Formula, Space group, Functional, Computed band-gap energy [eV]
HfCd, P4/mmm, r²SCAN, 0.00
AgSiBS4, No. 82, r²SCAN, 2.77